Simulation summary

At the rev-vdW-DF2 level, H abstraction from CH3CH(CH3)OH* to give CH3CH(CH2)OH* and H* on Ru(0001) bearing 1.3 PhEt per nm² (1.59 nm² cell, PhEt: ethylbenzene) (remark: this method missed its lab check on clean surfaces' barriers; any barrier to entering the layer is left out) shows an apparent activation energy relative to the gas-phase reactant of -0.06 eV. According to optB88-vdW//rev-vdW-DF2, transfer of H from adsorbed Mo(N(CH3)2)4 to the surface, giving Mo(CH3NCH2)(N(CH3)2)3* and H*, on Mo(321) carrying 6.6 CO per nm² (supercell area of 1.67 nm²) (remark: the same calculation in rev-vdW-DF2 missed its lab check on clean surfaces' barriers) has an apparent activation energy relative to the gas-phase reactant of -2.49 eV and a coverage-induced shift of the transition-state energy from its clean-surface value, both relative to the gas phase of 1.25 eV. According to r2SCAN+rVV10//rev-vdW-DF2, Ir(CH2CHCH2)3* → Ir(CH2CHCH2)2(CH2CHCH)* + H* on Ir(111) precovered with 7.4 O/nm² (supercell area of 1.61 nm²) (remark: the same calculation in rev-vdW-DF2 missed its lab check on clean surfaces' barriers; the barrier may be too low, as DFT didn't follow the whole path; any barrier to entering the layer is left out) has an apparent activation energy relative to the gas-phase reactant of -0.74 eV. At the rev-vdW-DF2 level, the elementary step HCOOH* → HCO* + OH* over Rh(211) in the presence of 2.8 preadsorbed CH2CHCH2 species per nm² (supercell area of 1.07 nm²) (remark: this method missed its lab check on clean surfaces' barriers; the layer rearranges into a higher form than its reference, and a lower one may exist; any barrier to entering the layer is left out) shows an apparent activation energy relative to the gas-phase reactant of -0.05 eV.